Q: What does r2SCAN+rVV10//rev-vdW-DF2 give for AlHI(a) → AlH(a) + I(a) on NiAl(110)-Al/Ni (remark: this method puts whole depositions too far uphill)?
A: The reaction energy (each species adsorbed separately) is 0.02 eV.

Task: estimate the r2SCAN+SOC result for θ-tantalum nitride (remark: not checked against measurements).
Answer: ballistic conductance per area (across the (0001) plane) 0.00938 ×10¹⁵ S/m², ballistic conductance per area (across the (10-10) plane) 0.0116 ×10¹⁵ S/m², ballistic conductance per area (across the (11-20) plane) 0.0116 ×10¹⁵ S/m², ballistic conductance per area (across the (10-11) plane) 0.0111 ×10¹⁵ S/m² and ballistic conductance per area (mean over all planes) 0.0111 ×10¹⁵ S/m²

Task: estimate the optB88-vdW//rev-vdW-DF2 result for the loss of hydrogen from SiH<sub>2</sub>OCH(CH<sub>2</sub>N(CH<sub>3</sub>)<sub>2</sub>)(CH<sub>3</sub>)* to form SiHOCH(CH<sub>2</sub>N(CH<sub>3</sub>)<sub>2</sub>)(CH<sub>3</sub>)* and H* on the Si-terminated (111) facet of NiSi<sub>2</sub> (remark: the same calculation in rev-vdW-DF2 missed its lab check).
Answer: activation barrier from the adsorbed reactant 1.04 eV

Task: estimate the DFT (r2SCAN) result for an In atom (with a share of the trapped electrons; neighbours O at 2.08, 2.09 and 2.17 Å; nearest metal Zn at 2.86 Å; 1.47 Å from the defect) at an O vacancy (charge 0; the missing O was bonded to 1 In, 1 Ga and 2 Zn; nearest metals In at 1.5 Å, Ga at 1.8 Å, Zn at 1.8 Å, Zn at 2.8 Å and Ga at 3.7 Å) in amorphous 2:1:1 indium-gallium-zinc oxide (remark: not checked against measurements; a learned potential made the glass; with the core hole its sign may differ).
Answer: initial-state In 1s binding-energy shift (relative to its element's mean in the defect-free film) 0.25 eV and initial-state In 1s binding-energy shift (relative to the same atom without the defect) 0.51 eV

Q: What does HSE06 on r2SCAN geometries give for an O atom (bonded to 2 In and 2 Zn at 1.95 to 2.49 Å) in non-crystalline In-Zn oxide of metal composition In:Zn = 1:1 (quenched structure 4, no defects) (remark: such values missed their lab check; a learned potential made the glass)?
A: The quadrupole coupling C_Q of ¹⁷O is -3.13 MHz.

Task: estimate the ωB97M-V/SMD//B3LYP-D4 result for the first transition state in the aqueous cleavage of the Si-N bond of Si(OH)3-NH2 (a cluster model of silicon nitride) by H2PO4⁻ (3 further explicit waters, etchant at 1 mol/L, associative path; at this point: Si-O forms).
Answer: Si-N Wiberg bond order (bond to the leaving group) 0.50, intrinsic atomic orbital charge on the central Si 1.89 e, intrinsic atomic orbital charge on the leaving N -0.78 e and Si-O Wiberg bond order (forming bond) 0.13

Task: estimate the LAK on r2SCAN geometries result for an In atom (neighbours O at 2.06, 2.13, 2.14, 2.14 and 2.31 Å; nearest metal Zn at 2.96 Å; 2.16 Å from the defect) at an O vacancy (charge +1; the missing O was bonded to 3 In; nearest metals In at 2.1 Å, In at 2.2 Å, In at 2.3 Å, Zn at 2.9 Å and Ga at 3.4 Å) in amorphous InGaZnO4 (cooled at 3 K/ps) (remark: not checked against measurements; a learned potential made the glass; the isotropic part lacks core polarization; this form is never the stable one in HSE06).
Answer: isotropic ¹¹⁵In hyperfine coupling 622 MHz, principal ¹¹⁵In hyperfine value (smallest in size) 585 MHz, principal ¹¹⁵In hyperfine value (middle in size) 588 MHz and principal ¹¹⁵In hyperfine value (largest in size) 692 MHz

Q: What does r2SCAN-D4//ωB97X-D3(BJ) give for the gas-phase dissociative electron attachment e⁻ + HfCl4(thf) → HfCl3(thf)⁻ + Cl (thf: tetrahydrofuran) (remark: not checked against measurements)?
A: The thermochemical threshold energy at 0 K is 4.63 eV.